Simulation summary

- CsCrTe2 (R3m), at 0.5 GPa: DFT-PBEsol volumetric change -1.315 %